RPBE run on diffusion of the pair of substitutional B and a vacancy on Si sites along the Σ11 (113)[1-10] symmetric tilt grain boundary in fluorite NiSi2 (remark: not checked against measurements) finished: segregation energy from the same defect in bulk NiSi2 (negative if bound) = -1.36 eV
DFT-PBEsol run on diffusion of the pair of substitutional S and a vacancy on Si sites along the coincidence interface of Si-terminated NiSi2(111) with Si-terminated 3C-SiC(111), lattices matched 9:13 by surface cells, in-plane rotation 13.9°, SiC lattice strained to fit by 2.9% and 2.9% (remark: the same calculation in r2SCAN missed its lab check; an idealized interface) finished: segregation energy from the same defect in bulk NiSi2 (negative if bound) = -0.68 eV
RPBE run on diffusion of the Si self-interstitial along the coincidence interface of Si-terminated NiSi2(111) with Ta-terminated WC-type TaN(0001), lattices matched 7:12 by surface cells, in-plane rotation 10.9°, TaN lattice strained to fit by -1% and -1% (remark: the same calculation in r2SCAN missed its lab check; an idealized interface; the defect's lowest form includes an antisite, and might come apart) finished: segregation energy from the same defect in bulk NiSi2 (negative if bound) = -3.00 eV